First-principles data

Calculations on a Ga atom (with a share of the trapped electrons; neighbours O at 1.84, 1.85 and 1.87 Å; nearest metal In at 2.70 Å; 1.59 Å from the defect) at an O vacancy (charge 0; the missing O was bonded to 2 In and 1 Ga; nearest metals Ga at 1.6 Å, In at 1.7 Å, In at 2.2 Å, Zn at 2.7 Å and Ga at 2.7 Å) in a-In–Ga–Zn–O with cation ratio In:Ga:Zn = 1:3:2 with HSE06 on r²SCAN geometries (remark: such values missed their lab check; a learned potential made the glass) yield a quadrupole coupling C_Q of ⁷¹Ga of -8.3 MHz and a field-gradient asymmetry η of 0.78. With HSE06 on r²SCAN geometries, we obtain for a Ga atom (bonded to 4 O; 1.70 Å from the defect) at an O vacancy (charge 0; the missing O was bonded to 2 Ga and 1 Zn; nearest metals Ga at 1.6 Å, Zn at 1.6 Å, Ga at 1.7 Å, Zn at 3.1 Å and In at 3.3 Å) in amorphous InGaZnO4 (remark: such values missed their lab check; a learned potential made the glass; the sign means little, as η is near 1) a quadrupole coupling C_Q of ⁷¹Ga of -18.1 MHz. With HSE06 on r²SCAN geometries, we obtain for a Ga atom (bonded to 4 O and 2 H; to 5 O without the defect; 1.65 Å from the defect) at an O vacancy holding two H (charge 0; as two H on metals; the missing O was bonded to 3 Ga; nearest metals Ga at 1.7 Å, Ga at 1.9 Å, Ga at 2.1 Å, Ga at 2.9 Å and Ga at 3.2 Å) in amorphous Ga2O3 (remark: such values missed their lab check; a learned potential made the glass) a quadrupole coupling C_Q of ⁷¹Ga of 17.4 MHz. Calculations on a Ga atom (neighbours O at 1.88, 1.92, 1.93 and 2.32 Å; H at 1.53 Å; nearest metal Ga at 3.08 Å; 1.53 Å from the defect) at an O vacancy holding one H (charge -1; as H on metal; the missing O was bonded to 1 In and 2 Ga; nearest metals Ga at 1.7 Å, In at 1.8 Å, Ga at 2.3 Å, Ga at 3.2 Å and Ga at 3.3 Å) in amorphous In-Ga-Zn oxide (In:Ga:Zn = 1:4:1) with r²SCAN (remark: such values missed their lab check; a learned potential made the glass; metals trap two of the electrons, and in HSE06 such forms are almost never as stable as charge +1) yield a quadrupole coupling C_Q of ⁷¹Ga of -25.4 MHz and a field-gradient asymmetry η of 0.74. With LAK on r²SCAN geometries, we obtain for a Ga atom (bonded to 4 O at 1.84 to 1.91 Å) (the higher in coupling of 2 such) in a-In–Ga–Zn–O with cation ratio In:Ga:Zn = 1:3:6 (quenched structure 3, no defects) (remark: such values missed their lab check; a learned potential made the glass) a quadrupole coupling C_Q of ⁷¹Ga of 12.1 MHz.